With RPBE at r²SCAN's lattice, we obtain for Ag_Zn–N_O in zinc oxide (defect charge -1, point group C3v) a ⟨d(N–Zn)⟩ over 3 Zn neighbors of the defect N of 1.910 Å.